First-principles data

HfZrRh2Sb2 (R3m), evaluated at temperature T = 600 K
functional: r²SCAN
lattice thermal conductivity along the a axis: 6.9 W/mK
b-direction phonon thermal conductivity kph: 6.9 W/mK
κL along c: 6.4 W/mK

Pd2CrO6 (P-1), evaluated at temperature T = 600 K
functional: r2SCAN+rVV10
lattice thermal conductivity along the a axis: 15 W/mK
b-direction phonon thermal conductivity kph: 5.5 W/mK
κL along c: 7.9 W/mK

YZnAsO (R-3m), evaluated at temperature T = 300 K
functional: r²SCAN
lattice thermal conductivity along the a axis: 6.2 W/mK
b-direction phonon thermal conductivity kph: 6.2 W/mK
κL along c: 3.9 W/mK

AgMnSnS4 (Imma), evaluated at temperature T = 300 K
functional: r²SCAN
lattice thermal conductivity along the a axis: 2.1 W/mK
b-direction phonon thermal conductivity kph: 2.7 W/mK
κL along c: 1.9 W/mK

Ca2MgBiSb (Cmc2_1), evaluated at temperature T = 300 K
functional: r2SCAN+rVV10
lattice thermal conductivity along the a axis: 1.6 W/mK
b-direction phonon thermal conductivity kph: 0.99 W/mK
κL along c: 0.88 W/mK

Sr3GeO5 (P4/ncc), evaluated at temperature T = 300 K
functional: r²SCAN
lattice thermal conductivity along the a axis: 2.4 W/mK
b-direction phonon thermal conductivity kph: 2.4 W/mK
κL along c: 2.1 W/mK

crednerite CuMnO2, evaluated at temperature T = 300 K
functional: r2SCAN+U
κL: 23 W/mK
lattice thermal conductivity κl in the absence of isotopic disorder: 24 W/mK
lattice thermal conductivity at a crystallite size of 100 nm: 12 W/mK
thermal diffusivity α (lattice only): 8.4 mm²/s
isochoric volumetric heat capacity: 2.79 MJ/(m³ K)
heat-capacity-weighted phonon–phonon linewidth in per cent of frequency: 1.7

Bi2CoMnO6 (C2/c), at 300 K
functional: r2SCAN+U
lattice thermal conductivity along the a axis: 2.5 W/mK
b-direction phonon thermal conductivity kph: 2.1 W/mK
κL along c: 2.6 W/mK

SmBi2O4Cl (P4/mmm), evaluated at temperature T = 600 K
functional: r²SCAN
lattice thermal conductivity along the a axis: 4.2 W/mK
b-direction phonon thermal conductivity kph: 4.2 W/mK
κL along c: 0.66 W/mK

Ba3Mg2Cu2Sb4 (P-3m1), evaluated at temperature T = 300 K
functional: r2SCAN+rVV10
κL: 3.3 W/mK
lattice thermal conductivity κl in the absence of isotopic disorder: 3.3 W/mK
lattice thermal conductivity at a crystallite size of 100 nm: 2.4 W/mK
thermal diffusivity α (lattice only): 2.5 mm²/s
isochoric volumetric heat capacity: 1.33 MJ/(m³ K)
heat-capacity-weighted phonon–phonon linewidth in per cent of frequency: 1.2

Ba3Ag2Zn2P4 (P-3m1), evaluated at temperature T = 300 K
functional: r2SCAN+rVV10
κL: 2.3 W/mK
lattice thermal conductivity κl in the absence of isotopic disorder: 2.3 W/mK
lattice thermal conductivity at a crystallite size of 100 nm: 1.8 W/mK
thermal diffusivity α (lattice only): 1.4 mm²/s
isochoric volumetric heat capacity: 1.62 MJ/(m³ K)
heat-capacity-weighted phonon–phonon linewidth in per cent of frequency: 2.8

ScIn2CrO6 (R3), evaluated at temperature T = 300 K
functional: r2SCAN+U
κL: 12 W/mK
lattice thermal conductivity κl in the absence of isotopic disorder: 12 W/mK
lattice thermal conductivity at a crystallite size of 100 nm: 6.0 W/mK
thermal diffusivity α (lattice only): 4.4 mm²/s
isochoric volumetric heat capacity: 2.75 MJ/(m³ K)
heat-capacity-weighted phonon–phonon linewidth in per cent of frequency: 1.5

ZrGeTeSe3 (Cmc2_1), evaluated at temperature T = 600 K
functional: r2SCAN+rVV10
lattice thermal conductivity along the a axis: 4.8 W/mK
b-direction phonon thermal conductivity kph: 0.57 W/mK
κL along c: 1.6 W/mK

Ba4CaCu3O9 (Pm-3n), at 300 K
functional: r²SCAN
remark: metallic, and in good metals electrons carry most of the heat; the lattice part leaves out scattering by electrons, so may be too high
κL: 1.9 W/mK
lattice thermal conductivity κl in the absence of isotopic disorder: 1.9 W/mK
lattice thermal conductivity at a crystallite size of 100 nm: 1.7 W/mK
thermal diffusivity α (lattice only): 0.82 mm²/s
isochoric volumetric heat capacity: 2.32 MJ/(m³ K)
heat-capacity-weighted phonon–phonon linewidth in per cent of frequency: 6.3

Ca2SiF8 (C2/m), evaluated at temperature T = 300 K
functional: r²SCAN
lattice thermal conductivity along the a axis: 3.7 W/mK
b-direction phonon thermal conductivity kph: 3.4 W/mK
κL along c: 5.0 W/mK

AgCuGa2O4 (P-6m2), evaluated at temperature T = 300 K
functional: r²SCAN
κL: 23 W/mK
lattice thermal conductivity κl in the absence of isotopic disorder: 23 W/mK
lattice thermal conductivity at a crystallite size of 100 nm: 13 W/mK
thermal diffusivity α (lattice only): 8.0 mm²/s
isochoric volumetric heat capacity: 2.84 MJ/(m³ K)
heat-capacity-weighted phonon–phonon linewidth in per cent of frequency: 1.6